ScGa2Y3N6 (Cm) (cell parameters taken from ScGa2In3N6) was studied in PBE, where its calculated lowest direct bandgap equals 2.300 eV. LuScSi2O7 (C2) (+1.6% (010) biaxial strain) was studied in PW91, where its calculated lowest direct bandgap equals 4.889 eV. Sr2ZnN2 (I4/mmm) (+1% (100) biaxial strain) was studied in HSE06@PBE, where its calculated lowest direct bandgap equals 1.662 eV. Ga2AlAs3 (Imm2) (-2% (001) biaxial strain) was studied in PBEsol, where its calculated lowest direct bandgap equals 0.972 eV.